Calculated properties

We ran revPBE+D3(BJ) on Al3P2As (P3m1) (+2.4% biaxial strain in the (0001) plane) and found that its harmonic average of the effective mass of holes over crystal directions is 0.324 m_e, its strain-induced change in total energy is 13.68 meV per atom and its direction-averaged in-plane stress σ_ip (positive for tension) is 4.304 GPa.